Task: estimate the GGA-PBEsol result for WTa2 [Fmmm].
Answer: density of states within about 0.2 eV of the Fermi level 0.912 states/eV per atom and mean Fermi velocity 5.686 10⁵ m/s

Q: What does GGA-PBE give for CuZnGe₂O₆ [R3] (lattice parameters set to CuZnSn₂O₆ values)?
A: The mean distance to the nearest neighbour is 1.935 Å and the mean distance from the Ge site to its 6 nearest neighbours is 2.092 Å.